Calculated properties

When Al3AsN2 [Cmc21] is calculated with PBE, the electron effective mass is 0.34 m_e. When WSeTe [P63mc] is calculated with LDA, the electron effective mass is 0.46 m_e. When a sheet of NbSe2Br2 [P-1] (2 layers) is calculated with PBEsol, the electron effective mass is 1.71 m_e. We ran LDA on a sheet of Ge4SSeTe2 [Pm] (2 layers) (remark: doubtful) and found that its electron effective mass is 0.18 m_e.